First-principles data

Valence-band holes in calcium indium sulfide (CaIn₂S₄) in Cccm was studied in HSE06 with spin–orbit coupling, where its thermopower S with 1e+18 carriers/cm³ at 900 K equals 729 μV/K, its thermopower S with 1e+19 carriers/cm³ at 900 K equals 531 μV/K, its thermopower S with 1e+20 carriers/cm³ at 900 K equals 334 μV/K and its thermopower S with 1e+21 carriers/cm³ at 900 K equals 153 μV/K.